Simulation summary

| formula | space group | theory | result |
|---|---|---|---|
| monoclinic Mn₃O₅(OH) | Cm, monoclinic | r2SCAN+U | electron effective mass at 34° from the normal to the ab plane 1.7 mₑ; effective electron mass in the b direction 2.5 mₑ; conduction-band effective mass at 17° from [101̄] 37 mₑ |
| AmOF | R-3m | r²SCAN | formation energy -3.7 eV per atom |